First-principles data

Crystal; Symmetry; System; Functional; Result
(010) monoclinic BiPb surface; P2₁/m, #11; 17.9 Å slab; PBEsol; "average distance from each atom to its closest neighbor 3.233 Å; film thickness t from the outermost nuclear positions 15.68 Å; shortest interatomic contact 3.060 Å"
(10-10) hexagonal ordered Sn₀.₅Ge₀.₅ surface; P6₃mc, #186; 7.5 Å film with H-terminated surfaces; PBEsol; calculated lowest direct bandgap 0.799 eV